Simulation summary

interstitial H in amorphous InGaZnO4 of low density (4.75 g/cm³), 168-atom sample no. 6 by r2SCAN + transition-state theory (remark: a learned potential made the glass; the activation energy is too high, to judge by measurements) -> log10 of the defect's diffusivity in cm²/s (at 100 °C, Fermi level at the conduction band minimum, with trapping at charge -1) -20.8, log10 of the defect's diffusivity in cm²/s (at 200 °C, Fermi level at the conduction band minimum, with trapping at charge -1) -16.8, log10 of the defect's diffusivity in cm²/s (at 300 °C, Fermi level at the conduction band minimum, with trapping at charge -1) -14.1, log10 of the defect's diffusivity in cm²/s (at 400 °C, Fermi level at the conduction band minimum, with trapping at charge -1) -12.2
acetone adsorbed on Si(100)-(2×1), with one H on each dimer atom, coverage 0.85 per nm², reacted: C3H7O (with H from the surface, on Si) by HSE06-D3//r2SCAN+rVV10 (remark: not checked against measurements; other products may be lower) -> reactive adsorption energy from the gas (negative if exothermic) -1.75 eV
AsGa, P on the Ga site, minimum-energy configuration at every charge state by r2SCAN (remark: the same atoms are lower as another defect) -> lowest principal value of the elastic dipole (positive if it expands the crystal) (charge 0) -2.6 eV, middle principal value of the elastic dipole (positive if it expands the crystal) (charge 0) -2.6 eV, highest principal value of the elastic dipole (positive if it expands the crystal) (charge 0) 5.5 eV
reaction cyclo[CCCHCHCH]* → CCHCHCHC* on Mo(110) precovered with 10.7 O per nm², supercell area of 1.12 nm² by rev-vdW-DF2 (remark: not checked against measurements; the layer rearranges into a higher form than its reference, and a lower one may exist; the layer has a lower arrangement that the search missed) -> reaction energy (each species adsorbed separately) -0.41 eV
beta-Si3N4 (P63/m), Fe on Si's site, charge -2, spin 2, about Cs symmetry, nucleus: N with 2 Si at 1.66 Å and 1 Fe at 1.97 Å, 1.97 Å from the atom with the most spin by HSE06 (remark: the sign means little, as η is near 1) -> quadrupole coupling eQVzz/h of ¹⁴N -1.50 MHz, field-gradient asymmetry η 0.96
an extra Mo atom in amorphous Si4O5N2, charge +3, mean over cells' lowest sites by r2SCAN (remark: a learned potential made the glass) -> Bader charge of Mo 1.73 e, net spin moment 3 μB
amorphous SiO2 with 4.1×10¹⁴ OH/cm², reaction O-H* + Hf(NEtMe)4 → O-Hf(NEtMe)3* + HNEtMe (Hf(NEtMe)4 = tetrakis(ethylmethylamido)hafnium) at a full inhibitor layer of butylphosphonic acid (bound by BuPO3H2 + OH* → PC4H10O3* + H2O; 3.4 per nm²), in-plane cell area 1.45 nm², pressure of the gas 10 Pa by transition-state theory on r2SCAN+rVV10 (remark: not checked against measurements; from a constrained structure, not a true saddle; one patch of a glass that a learned potential made; the slab has a lower form; with estimated vibrations) -> log10 of the prefactor of the reaction from the adsorbed state in s⁻¹ (250 °C) 8.7, log10 of the rate constant of the reaction from the adsorbed state in s⁻¹ (250 °C) -42.1
baddeleyite-type HfO2, P on the O site, O site in a shell of 3 Hf, mean radius 2.08 Å, charge states +7 and +6 with net moments of 0 μB and 1 μB respectively by DD-r2SCAN (remark: it has rearranged away from the named sites; one charge is never the lowest (negative U); an unsure charge correction; such values missed their lab check) -> emission width at 0 K (electron capture at charge +7) 0.41 eV
intermediate in the aqueous cleavage of the B-O bond of [B(OH)2F-OSiH3]⁻ (a cluster model of borosilicate glass) by acid hydrolysis with H3O⁺, 3 further explicit waters, etchant at 1 mol/L, dissociative path; at this point: with the bond broken and nothing in its place by ωB97M-V/SMD//B3LYP-D4 -> intrinsic atomic orbital charge on the central B 1.04 e, intrinsic atomic orbital charge on the leaving O -0.91 e
amorphous In-Ga oxide (In:Ga = 3:1), Ga atom (neighbours O at 1.82, 1.85, 1.85 and 1.93 Å; nearest metal In at 3.16 Å), defect-free, quenched sample 3 by r2SCAN (remark: not checked against measurements; a learned potential made the glass) -> initial-state Ga 1s binding-energy shift (relative to its element's mean in the defect-free film) 0.07 eV
Σ33 (225)[1-10] symmetric tilt grain boundary in CsCl-type RuAl by r2SCAN + Landauer transport (remark: this method missed its lab check on pure metals' clean boundaries; a lower structure may exist; may not be converged) -> specific resistance 1.96 fΩ m², mean electron reflection probability 72.5 %, Landauer conductance per area 0.3702 ×10¹⁵ S/m²
SiFCH3(ads) → SiCH3(ads) + F(ads) on Si-terminated NiSi2(111) by rev-vdW-DF2 -> Si-F distance in the transition state (breaking bond) 1.99 Å, magnitude of the transition state's imaginary frequency (rigid slab) 140 cm-1, net Bader charge on the adsorbate in the transition state -0.30 e, zero-point correction to the forward barrier -0.03 eV